{"compound": "free-standing (111) slab of monoclinic (P21/c) Hf0.5Zr0.5O2 with 2 cation layers", "system": "alternating Hf and Zr planes, 4 H2O adsorbed per 49 Å² cell on each surface", "method": "r2SCAN+rVV10", "remark": "not checked against measurements", "surface stress along the cell's 7.29 Å edge (positive if tensile) [N/m]": 1.31, "surface stress perpendicular to the cell's 7.29 Å edge (positive if tensile) [N/m]": -0.44, "magnitude of the shear surface stress along the cell's 7.29 Å edge [N/m]": 0.32}
{"compound": "SiBr2(CH3)2* → SiBr(CH3)2* + Br* on W(110)", "method": "harmonic transition-state theory on RPBE//rev-vdW-DF2", "remark": "the barrier may be too low, as DFT didn't follow the whole path", "log10 of the backward rate constant in s⁻¹ (300 °C, per site at unit coverages)": 11.7, "log10 of the reaction probability per collision from the gas (300 °C)": -10.1}
{"compound": "amorphous indium gallium zinc oxide (In:Ga:Zn = 5:1:3 in atomic ratio) with interstitial hydrogen", "system": "EF at CBM, ½H2 as reference state, 168-atom structure no. 4", "method": "HISS", "remark": "a learned potential made the glass; not checked against measurements; includes a lasting rearrangement of the glass", "formation energy at the most stable site (charge -1, as a hydroxyl beside two trapped electrons) [eV]": 0.15}
{"compound": "reaction Al(CH3CH(CH2)CH3)* + H* → Al* + CH3CH(CH3)CH3* on Al-terminated γ-TiAl(110)", "method": "harmonic transition-state theory on RPBE//rev-vdW-DF2", "log10 of the forward rate constant in s⁻¹ (200 °C, per site at unit coverages)": -9.6, "log10 of the forward rate constant in s⁻¹ (300 °C, per site at unit coverages)": -5.6, "log10 of the forward rate constant in s⁻¹ (400 °C, per site at unit coverages)": -2.8, "log10 of the backward rate constant in s⁻¹ (300 °C, per site at unit coverages)": -0.2}
{"compound": "gas-phase reaction Mg(acac)2(PMe3) → Mg(acac)2 + PMe3", "system": "acac: acetylacetonato", "method": "PBE0-D3(BJ)", "remark": "not checked against measurements", "bond dissociation enthalpy at 298 K [kJ/mol]": 41.4, "reaction entropy at 298 K and 1 bar [J/(mol K)]": 138}
{"compound": "low quartz (SiO2)", "system": "(C_Si–Hf_Si) defect complex, charge 0, C1 symmetry, local vibrational mode: the highest of 5, in a phonon gap", "method": "r²SCAN", "remark": "its lab check passed, but had no case like this; the structure may be metastable in r2SCAN", "isotope shift of the harmonic wavenumber (¹³C in place of ¹²C at the defect's C) [cm-1]": -15.2}
{"compound": "the aqueous cleavage of the Zn-O bond of Zn(OH)(H2O)2-OSn(OH)3 (a cluster model of an oxide of In, Ga, Zn or Sn, such as IGZO or ITO) by H3PO4", "system": "3 further explicit waters, etchant at 1 mol/L, a path on which the metal first binds the new group", "method": "ωB97M-V/SMD//B3LYP-D4", "remark": "this method missed its lab check; the metal has fewer neighbors than in many solids, so may react far more easily than its film; the metal may hold too few waters; ωB97M-V's barriers on metals are below measured ones; forms with a further bridge, which can be much lower, were left out", "gas-phase electronic part of the Gibbs energy barrier at 25 °C [kJ/mol]": 49.9, "continuum solvation part of the Gibbs energy barrier at 25 °C [kJ/mol]": -33.4, "zero-point part of the Gibbs energy barrier at 25 °C [kJ/mol]": -4.3, "thermal enthalpy part of the Gibbs energy barrier at 25 °C [kJ/mol]": -1.5, "entropic (-TΔS) part of the Gibbs energy barrier at 25 °C [kJ/mol]": 3.3}
{"compound": "gas-phase reaction BiMe2Ph → BiMe2 + Ph", "method": "ωB97M(2)//PBE0-D3(BJ)", "remark": "not checked against measurements", "bond dissociation enthalpy at 298 K [kJ/mol]": 264.8}
{"compound": "gas-phase dissociative ionization e⁻ + SiCpMe2 → SiMe2⁺ + Cp + 2 e⁻", "method": "r2SCAN-D4//ωB97X-D3(BJ)", "remark": "not checked against measurements", "thermochemical threshold energy at 0 K [eV]": 9.65}
{"compound": "exchange reaction Zn(CH3)2(g) + SiH2Cl2(g) → Zn(CH3)Cl(g) + SiH2ClCH3(g)", "method": "r2SCAN-D4//ωB97X-D3(BJ)", "remark": "not checked against measurements", "activation enthalpy at 298 K (from separated reactants, singlet path) [kJ/mol]": 87.2}
{"compound": "Al(C2H5)3Cl adsorbed on Al-terminated θ-CuAl2(001)", "method": "RPBE//rev-vdW-DF2", "remark": "the same calculation in rev-vdW-DF2 missed its lab check", "formation energy (against Al(s), CH4(g), HCl(g) and H2(g)) [eV]": 3.50}
{"compound": "HF adsorbate on an unpassivated Si0.5Ge0.5(100) substrate, p(2×2) buckled-dimer reconstruction", "system": "molecularly adsorbed at 0.82 per nm²", "method": "rev-vdW-DF2//r2SCAN+rVV10", "remark": "the same calculation in r2SCAN+rVV10 missed its lab check; one random arrangement of the alloy", "adsorption energy (negative if bound) [eV]": -0.27}
{"compound": "amorphous In-Ga-Zn oxide (In:Ga:Zn = 3:1:1)", "system": "Zn atom (neighbours O at 1.93, 2.08, 2.12 and 2.12 Å; H at 1.78 Å; nearest metal In at 3.08 Å; 1.78 Å from the defect) at an O vacancy holding two H (charge 0; as two H on metals; the missing O was bonded to 2 In and 2 Zn; nearest metals Zn at 1.9 Å, In at 2.2 Å, Zn at 2.5 Å, In at 2.5 Å and Zn at 3.0 Å)", "method": "r2SCAN ΔSCF", "remark": "not checked against measurements; a learned potential made the glass", "core-level Zn 2p binding-energy shift (relative to its element's mean in the defect-free film) [eV]": 0.50}
{"compound": "outward diffusion of H at the Si-terminated CoSi2(111) surface", "system": "the most weakly bound atom of an adsorbed layer of 10.1 H atoms/nm² (5 per cell), with the others left on the surface, from its most stable site 2.58 to 5.16 Å deep to that up to 2.58 Å deep", "method": "r2SCAN+rVV10 on rescaled rev-vdW-DF2 geometries", "remark": "not checked against measurements; the thin clean slab is slightly more stable with its upper planes slid", "overall barrier (without zero-point energy) [eV]": 0.27}
{"compound": "amorphous form of InGaZnO4", "system": "Ga atom (bonded to 4 O; 3.98 Å from the defect) at interstitial H (charge +1; as a hydroxyl; nearest metals Zn at 2.3 Å, Zn at 2.6 Å, Zn at 2.6 Å, Zn at 2.7 Å and Ga at 2.8 Å)", "method": "r²SCAN", "remark": "not checked against measurements; a learned potential made the glass; without the cell's charged background, about 0.2 eV higher per unit of positive charge; with the core hole its sign may differ", "initial-state Ga 1s binding-energy shift (relative to its element's mean in the defect-free film) [eV]": 0.09, "initial-state Ga 1s binding-energy shift (relative to the same atom without the defect) [eV]": 0.04}
{"compound": "amorphous Al2O3 with a surface OH density of 7.2 nm⁻²", "system": "C atom (in C2H6In; bonded to 3 H and In; one of 2 alike) of reacted InMe3 (split into C2H6In (on O) and CH3 (on Al)), surface coverage 0.90 nm⁻²", "method": "PBEsol ΔSCF on r2SCAN+rVV10 geometries", "remark": "its lab check passed, but had no case like this; one small patch, and a learned potential made the glass; the surface is metastable, as it has a lower form; other products may be lower", "core-level C 1s binding energy (from the vacuum level of the adsorbate-free surface, calibrated to one measured line) [eV]": 288.60}